Computed values

* the gas-phase protolysis SiH2(CH3)2 + H2 → SiH3CH3 + CH4: transition-state theory with Eckart tunneling on r2SCAN-D4//ωB97X-D3(BJ) (remark: the same calculation in ωB97M-V missed its lab check on rates) log10 of the high-pressure-limit rate constant (cm³ molecule⁻¹ s⁻¹) at 100 °C -50.4, log10 of the high-pressure-limit rate constant (cm³ molecule⁻¹ s⁻¹) at 200 °C -42.5, log10 of the high-pressure-limit rate constant (cm³ molecule⁻¹ s⁻¹) at 300 °C -37.2, log10 of the high-pressure-limit rate constant (cm³ molecule⁻¹ s⁻¹) at 400 °C -33.5
* non-crystalline In-Ga oxide of metal composition In:Ga = 1:1, O atom (bonded to 1 In and 2 Ga; 3.27 Å from the defect) at an O vacancy holding one H (charge +1; as H on metal; the missing O was bonded to 3 Ga; nearest metals Ga at 1.7 Å, Ga at 2.0 Å, Ga at 2.3 Å, Ga at 3.3 Å and In at 3.5 Å): HSE06 on r2SCAN geometries (remark: such values missed their lab check; a learned potential made the glass) electric quadrupole coupling constant C_Q of the O-17 nucleus 5.82 MHz
* rhombohedral LaAlO3, Bi-for-Al substitution, net spin 1 μB at charge +1 and 0 μB at charge 0: HISS (remark: one charge is never the lowest (negative U); such values missed their lab check) spectral width of the emission at T = 0 K (e⁻ capture, initial q = +1) 0.45 eV, emission linewidth at 0 K for hole capture by the 0 charge state 0.51 eV
* CH3NC(CH)N adsorbed on Al/Cu-terminated θ-CuAl2 (101) slab: RPBE//rev-vdW-DF2 (remark: the same calculation in rev-vdW-DF2 missed its lab check) ΔEf (vs. CH4(g), NH3(g), H2(g)) 4.54 eV
* ordered Hf0.5Zr0.5O2 (space group No. 7), Y_{Zr}-La_{Hf} associate, polar orthorhombic phase, Hf and Zr in alternate (001) planes, charge -1, spin 1/2, about C1 symmetry, nucleus: Y with 7 O at 2.16 to 2.37 Å, part of the defect, 6.97 Å from the atom with the most spin: hybrid DFT (HSE06) (remark: this charge is never the stable one; the defect's images may have set the spin's place; the isotropic part lacks core polarization) smallest-magnitude principal component of A(⁸⁹Y) 0.05 MHz, intermediate-magnitude principal component of A(⁸⁹Y) 0.11 MHz, ⁸⁹Y principal hyperfine coupling constant (largest in magnitude) 0.12 MHz
* heterobilayer of parallel GaSe-type AlS stacked on HfS2 in the AbC AbbA configuration, stacking sequence read from the bottom up, capital letters denote anions, lattice-matched by strain: optB86b-vdW (remark: not checked against measurements) valence-band maximum (VBM) vs. vacuum above the slab -6.263 eV, CB edge position vs. top vacuum level -5.271 eV
* amorphous InGaZnO4 of low density (5.24 g/cm³), Zn atom (bonded to 4 O; 3.49 Å from the defect) at an O vacancy with one H 2.3 Å away (charge +1; as H on metal; the missing O was bonded to 1 In, 1 Ga and 1 Zn; the metals nearest to the vacant site are In at 2.1 Å, Zn at 2.4 Å, Ga at 3.3 Å, In at 3.5 Å and Zn at 3.7 Å): LAK on r2SCAN geometries (remark: such values missed their lab check; a learned potential made the glass; includes a lasting rearrangement of the glass) ⁶⁷Zn NQCC (C_Q) 24.2 MHz
* baddeleyite-type HfO2, Ta_{Hf}-Ba_{Hf} associate, charge 0, spin 1/2, about C1 symmetry, nucleus: O with 2 Hf at 2.00 to 2.06 Å, 1 O at 2.04 Å and 1 Ba at 2.45 Å, 2.04 Å from the atom with the most spin: hybrid DFT (HSE06) (remark: this charge is never the stable one) isotropic ¹⁷O hyperfine constant A_iso -66.1 MHz, A_dip(¹⁷O) (A∥ = A_iso + 2A_dip) -72.8 MHz, ¹⁷O quadrupolar coupling constant CQ -6.31 MHz, quadrupolar asymmetry parameter ηQ 0.36, spin density integrated over the atom's Voronoi cell 0.429 electrons, s-projected spin magnetization within the atom's PAW sphere 0.011 electrons